Calculated properties

Calculations on AgHgNaSeSiTe$_{3}$ (P1) with PET-OMAD-S (machine-learned potential) (remark: without LO-TO splitting) yield a maximum zone-center phonon frequency (no LO-TO splitting) of 400 cm^-1.